Simulation summary

Within DFT (PBEsol), CaMgZn<sub>2</sub>In (space group I-4m2, tetragonal) is found to have a bulk modulus of 51 GPa.
Within DFT (PBEsol), tetragonal Mn<sub>3</sub>Ga (+2% uniaxial strain along [001]) is found to have a net magnetic moment of 0.42 μB per atom. Measurements on unstrained Mn3Ga (D0_22, I4/mmm) find a saturation moment per atom of 0.1 μB.
MgIr<sub>2</sub>Ga (space group P4/mmm, tetragonal) (-0.75% biaxial strain in the (100) plane) was studied in DFT (PBEsol), where its lowest optical phonon at the zone centre (negative if imaginary) equals 84.25 cm⁻¹.
La2ZnIn (space group Pmm2) was studied in r2SCAN+rVV10, where its density of states within about 0.2 eV of the Fermi level equals 0.735 states/eV per atom and its mean Fermi velocity equals 2.935 10⁵ m/s.
Within DFT (r2SCAN), GaPOSe3 (space group P1) is found to have a static dielectric constant of 8.0.
BiGaO<sub>2</sub>S (space group P4mm, tetragonal) was studied in SevenNet-l3i5 (machine-learned potential) (remark: without LO-TO splitting), where its highest zone-center phonon frequency equals 473 cm⁻¹.
Y<sub>3</sub>InN (space group Pm-3m, cubic) was studied in DFT (PBEsol), where its formation energy equals -1.12 eV per atom.
LiPd<sub>2</sub>Sn (space group Fm-3m, cubic) (on the lattice of ZrPd2Sn) was studied in BEEF-vdW, where its density of states within about 0.2 eV of the Fermi level equals 0.463 states/eV per atom and its mean Fermi velocity equals 7.712 10⁵ m/s.
SrMg2H6 (space group P-31m) (-2.25% biaxial strain in the (11-20) plane) was studied in LDA (VWN), where its computed smallest direct gap equals 2.570 eV.
ordered Mg<sub>0.25</sub>Zn<sub>0.75</sub>Se<sub>0.75</sub>Te<sub>0.25</sub> (space group R3m, rhombohedral) was studied in DFT (r2SCAN), where its volume equals 25.1 Å³ per atom.
Within DFT (PBEsol), CsRb2Au3P2 (space group R-3m) is found to have an elastic constant C13 of 20.70 GPa, an elastic constant C33 of 52.70 GPa, an elastic constant C44 of 10.70 GPa, a Poisson's ratio (Hill average) of 0.323, a longitudinal speed of sound in a polycrystal of 2.300 km/s and a transverse speed of sound in a polycrystal of 1.175 km/s.
SrGeSeO<sub>6</sub> (space group P312, trigonal) (on the lattice of SrGeTeO6) was studied in G0W0+BSE, where its binding energy of the lowest direct exciton equals 1.357 eV and its refractive index at 589 nm with excitons equals 1.886.